Q: What does OFR2 give for SiW in P4/nmm, no. 129 (+2% uniaxial strain along [100])?
A: The volume is 14.0 A^3/atom.